Crystal; Symmetry; System; Theory; Remark; γ_surf [J m-2]; experimental value
Tl3AsTe3; P213; (210) surface; r2SCAN+rVV10; -; 0.36; -
(201)-oriented Zr6InSb surface; Pm-3; -; r2SCAN; -; 1.53; -
(10-10)-oriented K3Nb3O6(BO3)2 surface; P31m; -; r2SCAN; -; 1.03; -
(110)-oriented Ta2Nb4PtAl surface; Pmmm; -; r2SCAN; -; 2.57; -
KTlSc3Te6; C2; (001) surface; PBEsol; -; 0.20; -
(010)-oriented ordered Hg0.25Zn0.75Te surface; Pmn2_1; -; r2SCAN+rVV10; -; 0.33; -
(201)-oriented CoGe2 surface; Cmce; no spin; r2SCAN; -; 1.21; -
(10-10)-oriented 4H-SiC surface; P6_3mc; -; r2SCAN; -; 3.17; SiC (hexagonal, P63mc): mean surface energy = 3 J/m²
(110)-oriented Y2MnO5 surface; C2/m; -; PBEsol; -; 1.31; -
SbNOF6; P1; (01-1) surface; r2SCAN+rVV10; -; 0.19; -
Ba2AuO4; I4/mmm; (211) surface; r2SCAN; -; 0.77; -
(100)-oriented ZrNb7 surface; Im-3m; -; r2SCAN; -; 2.19; -
TiAl9; Cmmm; (041) surface; r2SCAN; -; 1.24; -
CsCo2P2; I4/mmm; (001) surface; r2SCAN; -; 0.33; -
(111)-oriented Fe2CoIr surface; Fm-3m; -; r2SCAN; -; 2.56; -
(110)-oriented K2Sn2Se3 surface; I2_13; -; r2SCAN; may be polar; 0.32; -
(171)-oriented La4Ni3O10 surface; Cmce; -; r2SCAN; -; 1.21; -
CaGe2; I41/amd; (114) surface; PBEsol; -; 0.60; -
(10-1)-oriented HgZn2Be7Te10 surface; C2; -; r2SCAN+rVV10; -; 0.48; -
(100)-oriented Sr2CaPbSe4 surface; P4/mmm; -; r2SCAN+rVV10; -; 0.46; -
(110)-oriented SiS2F12 surface; Pnnm; -; r2SCAN+rVV10; -; 0.18; -
(0001)-oriented LiTl2CrF6 surface; P-3m1; -; r2SCAN; may be polar; 0.50; -
SrLa3Mn4Sn4; P4mm; (103) surface; r2SCAN; -; 0.81; -
(001)-oriented Nd2NiRh3Ge4 surface; P-4m2; no spin; r2SCAN; -; 1.27; -
(10-14)-oriented ScW2C3 surface; P6_3/mmc; -; PBEsol; -; 3.06; -
(100)-oriented Zr2OsIrSb2 surface; P-4m2; -; r2SCAN; -; 1.63; -
(310)-oriented Tb2InGe2 surface; P4/mbm; -; r2SCAN; -; 0.91; -
(100)-oriented Ga3Si6P3N16 surface; P1; -; r2SCAN; may be polar; 2.48; -
(12-32)-oriented Au3SbS3 surface; R3c; -; r2SCAN; -; 0.38; -
(131)-oriented Ba2Mn3GaAs4 surface; C222; -; r2SCAN; -; 0.52; -
(0001)-oriented LiGaP2S6 surface; R3; -; r2SCAN; -; 0.03; -
(110)-oriented Bi2O3 surface; Pbca; -; r2SCAN+rVV10; -; 0.49; -